free-standing (-111) slab of monoclinic (P21/c) ZrO2 with 6 cation layers, 2 Zr of the outermost cation layer replaced by La, with 1 O vacancy, per 44 Å² cell, no adsorbates by r2SCAN on r2SCAN+rVV10 geometries (remark: not checked against measurements) => La solution energy with hexagonal La2O3 as reactant and monoclinic ZrO2 as product -0.475 eV per La, vacuum-level offset of the doped film minus that of the undoped film (dopant-side face relative to the opposite face) -1.51 eV